double perovskite Ca2LuO6Ta was studied in r2SCAN meta-GGA, where its net spin moment equals 0.00 μ_B/atom.

AgMnRuBr6 (space group P312) was studied in r²SCAN+U+rVV10, where its maximum magnetic moment on an individual atom equals 4.52 μB, its J_s equals 0.00 T and its energy gain of the FM state over the most stable alternative spin configuration equals -3 meV per magnetic atom.

CoH3O5Ti (space group P1, no. 1) was studied in r²SCAN+rVV10, where its ρ_calc equals 3.73 g/cc and its signed distance to the hull of all other phases (positive above) equals 56 meV per atom.

Within r²SCAN+rVV10, As3Mn4Rb (space group R3m, no. 160) is found to have a maximum magnetic moment on an individual atom of 4.08 μB, a J_s of 0.00 T and an energy gain of the FM state over the most stable alternative spin configuration of -311.8 meV per magnetic atom.

CGa2Hf6N (space group Fm-3m, no. 225) was studied in r2SCAN meta-GGA, where its average volume per atom equals 17.1 A^3/atom.

Within a test of r²SCAN's magnetic order (no splitting calculated), CrVO4-type O4PV is found to have an average altermagnetic spin splitting (HSE06) of 0.000 eV.

Within r²SCAN+rVV10, As3CsK2Zn3 (space group P63/mcm, no. 193) is found to have a formation energy per atom of -0.56 eV/atom.

Within r2SCAN meta-GGA, FeNiAl2 (space group Fm-3m) is found to have a modulus of rigidity of 105.6 GPa and a Young's modulus of elasticity of 256 GPa.

Experiment gives HgIn2Te4 (I-4) a density of 6.3 g/cm³ (defect chalcopyrite, structure assignment marked uncertain). defect chalcopyrite HgIn2Te4 was studied in r²SCAN+rVV10, where its ρ_calc equals 6.35 g/cc and its cohesive energy per atom equals 2.67 eV/atom.

AgEuMg (space group Pnma, no. 62) was studied in DFT (PBE), where its average volume per atom equals 26.4 A^3/atom.

LiNbPd3Te4 (space group P-43m, no. 215) was studied in DFT (PBE), where its formation energy per atom equals -0.43 eV/atom.

Within r²SCAN+rVV10, o-B6Se is found to have an average volume per atom of 9.5 A^3/atom.